Within DFT-HSE06, CuLiP6O16 (P1) is found to have a calculated band-gap energy of 3.1 eV. the strontium tantalum carbide SrTa4C4 (I4/m) was studied in DFT-PBEsol, where its net magnetization equals 0.0 μB per atom. Within DFT-HSE06, CuBiPbO2S (P4/nmm) is found to have a calculated lowest direct bandgap of 1.52 eV and a calculated energy gap including spin-orbit interaction of 1.04 eV. the hafnium zirconium oxide Hf3ZrO8 (P-1) was studied in r2SCAN+rVV10, where its theoretical density equals 9.09 g/cm3, its ΔE vs. competing phases equals 0 meV atom⁻¹ and its cohesive energy (E_coh) equals 7.92 eV per atom. Within DFT-r2SCAN, KSbO3-type Ir3Bi3O11 is found to have a shear modulus μ of 60 GPa and an E of 159 GPa. Within r2SCAN+U+rVV10, CaPbBi2Mn4Al2O16 (Pm) is found to have a calculated lowest direct bandgap of 0.81 eV. Within DFT-r2SCAN, the platinum tin antimonide PtSnSb (P2_13) is found to have a net magnetization of 0.0 μB per atom. Within r2SCAN+rVV10, the thallium tungsten oxide Tl2WO6 (P2/c) is found to have a shear modulus μ of 37 GPa and an E of 98 GPa. Ba8K4SbAs3O4 (Pm) was studied in r2SCAN+rVV10, where its theoretical density equals 4.76 g/cm3, its ΔE vs. competing phases equals 8 meV atom⁻¹ and its cohesive energy (E_coh) equals 3.98 eV per atom. The (001) surface of thulium ruthenium silicide TmRu2Si2 (I4/mmm) (alternative slab cut) was studied in DFT-r2SCAN, where its surface energy γ equals 1.7 J/m^2. ZrAsP (Pmma) was studied in DFT-r2SCAN, where its theoretical density equals 6.09 g/cm3, its ΔE vs. competing phases equals 41 meV atom⁻¹, its cohesive energy (E_coh) equals 4.98 eV per atom and its Fermi-level density of states equals 0.33 per eV per atom. Within DFT-r2SCAN, the iron gallium telluride Fe4GaTe (P-62m) is found to have a weighted surface energy of the Wulff shape of 0.79 J/m^2, a largest {hkl} Wulff area fraction of 70 %, a flatness of the minimum-surface-energy crystal shape of 1, an elongation of the equilibrium crystal habit of 1.79, a particle sphericity from the Wulff construction of 0.87 and an E_f of a 5 nm nanoparticle of 0.168 eV per atom.